Within r²SCAN+rVV10, an O vacancy near the interface of a-HfO2 on ML WSe2 (4.6 Å from interface 1 in a-HfO2, coordinated by 4 Hf) (remark: one site in one model; one charge is only metastable; a lower structure may be missing; the same calculation in HSE06 missed its lab check) is found to have a transition level above valence band of monolayer WSe2 (+2/+1) of 1.68 eV and a transition level above valence band of monolayer WSe2 (+2/0) of 1.50 eV. Within r²SCAN+rVV10, an O vacancy near the interface of a-Al2O3 on ML WSe2 (1.7 Å from interface 1 in a-Al2O3, coordinated by 3 Al) (remark: one site in one model; one charge is only metastable; not converged with the cell's size; a lower structure may be missing; the same calculation in HSE06 missed its lab check) is found to have a transition level above valence band of monolayer WSe2 (+2/0) of -0.05 eV.